DFT results

amorphous SiO₂ with 4.1 OH/nm², reaction [C2H3O2]* + Ru(dmpd)2 → dmpd* + [C2H3O2]Ru(dmpd) (Ru(dmpd)2 = bis(2,4-dimethylpentadienyl)ruthenium) at a full inhibitor layer of acetic acid (bound by AcOH + OH* → C2H3O2* + H2O; 3.4 per nm²), less one molecule per cell,, 1.45 nm² surface unit cell, gas-phase pressure of 10 Pa
functional: transition-state theory on optB88-vdW//r2SCAN+rVV10
remark: not checked against measurements; a higher saddle may lie on the way; a lower path may exist; a spectator ligand has slipped on or left its metal; from a constrained structure, not a true saddle; one patch of a glass that a learned potential made; the slab has a lower form; with estimated vibrations
log₁₀ of the net reaction rate per surface site (s⁻¹) at 150 °C, side reactions ignored: -37.3
log₁₀ of the net reaction rate per surface site (s⁻¹) at 250 °C, side reactions ignored: -30.5
log₁₀ of the net reaction rate per surface site (s⁻¹) at 350 °C, side reactions ignored: -25.9